1. Sc₅Ru₄Ga (P4/mmm, No. 123), (110) surface, 9.1 Å slab: LDA (remark: doubtful: it includes the strain energy of another functional's geometry) γ_surf 2.16 J/m²
2. Ag2Al (C2/c), (001) surface, 6.9 Å film: r2SCAN+SOC (remark: doubtful: it includes the strain energy of another functional's geometry) γ_surf 0.90 J/m²
3. GdAu₂Si₂ (I4/mmm, No. 139), (100) surface, 4.2 Å slab: HSE12s (remark: doubtful: it includes the strain energy of another functional's geometry) γ_surf 1.20 J/m²
4. Zr3FeAl3Si2 (P-62m), (10-10) surface, 22.8 Å film: r2SCAN γ_surf 1.57 J/m²
5. AlTiSiN (P6₃mc, No. 186), (112̄0) surface, 7.1 Å slab: SOGGA (remark: doubtful: it includes the strain energy of another functional's geometry) γ_surf 1.17 J/m²
6. Cs3Rb3Bi2 (P3m1), (11-20) surface, 12.9 Å film: r2SCAN γ_surf 0.20 J/m²
7. MgYPd₂ (P4/mmm, No. 123), (110) surface, 4.8 Å slab: r2SCAN+D3(BJ) γ_surf 1.30 J/m²
8. hexagonal La2O3 (P-3m1), (10-11) surface, 11.8 Å film: LDA (remark: doubtful: it includes the strain energy of another functional's geometry) γ_surf 1.45 J/m²